compound; system; functional; remark; electron-impact ionization rate constant (Maxwellian EEDF, Te = 2 eV) [m³/s]; electron-impact ionization rate constant (Maxwellian EEDF, Te = 3 eV) [m³/s]; electron-impact ionization rate constant (Maxwellian EEDF, Te = 5 eV) [m³/s]; electron-impact ionization rate constant (Maxwellian EEDF, Te = 10 eV) [m³/s]
gaseous TiOBr; name: bromooxotitanium; binary-encounter-Bethe (BEB) theory on Hartree-Fock orbitals with an ωB97M-V threshold; "not checked against measurements; its ionization threshold is unsure; Hartree-Fock's electronic state may differ from DFT's"; 3.4e-16; 2.6e-15; 1.5e-14; 7.2e-14
gaseous Al(tBu)3; name: tris(tert-butyl)aluminium; binary-encounter-Bethe (BEB) theory on Hartree-Fock orbitals with an ωB97M-V threshold; not checked against measurements; 1.1e-15; 7.4e-15; 4.6e-14; 2.4e-13
gaseous BaI2; name: barium diiodide; binary-encounter-Bethe (BEB) theory on Hartree-Fock orbitals with an ωB97M-V threshold; "not checked against measurements; too low, as an outer core shell is left out"; 2e-15; 1.1e-14; 5.2e-14; 1.9e-13
gaseous Ir(acac)(C4H6); name: (acetylacetonato)(butadiene)iridium; binary-encounter-Bethe (BEB) theory on Hartree-Fock orbitals with an ωB97M-V threshold; "not checked against measurements; Hartree-Fock's electronic state may differ from DFT's"; 1.3e-15; 7.9e-15; 4.3e-14; 2.1e-13
gaseous Co(CO)2(NO)(PH3); name: dicarbonyl(nitrosyl)(phosphine)cobalt; binary-encounter-Bethe (BEB) theory on Hartree-Fock orbitals with an ωB97M-V threshold; "not checked against measurements; its ionization threshold is unsure; Hartree-Fock's electronic state may differ from DFT's; spin-contaminated"; 2.9e-16; 2e-15; 1.3e-14; 7.4e-14
gaseous InMe2(SiCl3); name: dimethyl(trichlorosilyl)indium; binary-encounter-Bethe (BEB) theory on Hartree-Fock orbitals with an ωB97M-V threshold; not checked against measurements; 4.9e-16; 4.1e-15; 2.8e-14; 1.5e-13
gaseous AlH3; name: aluminium trihydride; binary-encounter-Bethe (BEB) theory on Hartree-Fock orbitals with an ωB97M-V threshold; not checked against measurements; 1.5e-16; 1.3e-15; 8.6e-15; 4.1e-14
gaseous InMe(NMe3); name: methyl(trimethylamine)indium; binary-encounter-Bethe (BEB) theory on Hartree-Fock orbitals with an ωB97M-V threshold; not checked against measurements; 1.6e-15; 7.5e-15; 3.3e-14; 1.4e-13
gaseous TiHF; name: fluorohydridotitanium; binary-encounter-Bethe (BEB) theory on Hartree-Fock orbitals with an ωB97M-V threshold; "not checked against measurements; Hartree-Fock's electronic state may differ from DFT's"; 2.7e-16; 1.6e-15; 8.6e-15; 3.8e-14
gaseous Zr(iPr)(OMe)3; name: isopropyltrimethoxozirconium; binary-encounter-Bethe (BEB) theory on Hartree-Fock orbitals with an ωB97M-V threshold; "not checked against measurements; Hartree-Fock's electronic state may differ from DFT's"; 6.8e-16; 4.8e-15; 3e-14; 1.6e-13
gaseous GaH(OiPr); name: hydrido(isopropoxo)gallium; binary-encounter-Bethe (BEB) theory on Hartree-Fock orbitals with an ωB97M-V threshold; not checked against measurements; 4e-16; 2.7e-15; 1.6e-14; 8.4e-14
gaseous IrCp(CO)(NCMe); name: (acetonitrile)(carbonyl)(cyclopentadienyl)iridium; binary-encounter-Bethe (BEB) theory on Hartree-Fock orbitals with an ωB97M-V threshold; "not checked against measurements; Hartree-Fock's electronic state may differ from DFT's"; 2.1e-15; 1e-14; 4.7e-14; 2e-13
gaseous InCl(OEt); name: chloro(ethoxo)indium; binary-encounter-Bethe (BEB) theory on Hartree-Fock orbitals with an ωB97M-V threshold; not checked against measurements; 3.2e-16; 2.6e-15; 1.7e-14; 9e-14
gaseous GaMe(PH3); name: methyl(phosphine)gallium; binary-encounter-Bethe (BEB) theory on Hartree-Fock orbitals with an ωB97M-V threshold; not checked against measurements; 9.7e-16; 5.1e-15; 2.4e-14; 1e-13
gaseous AsO; name: arsenic monoxide; binary-encounter-Bethe (BEB) theory on Hartree-Fock orbitals with an ωB97M-V threshold; not checked against measurements; 2.4e-16; 1.5e-15; 8e-15; 3.7e-14
gaseous SBr; name: sulfur monobromide; binary-encounter-Bethe (BEB) theory on Hartree-Fock orbitals with an ωB97M-V threshold; not checked against measurements; 2.5e-16; 2e-15; 1.2e-14; 5.8e-14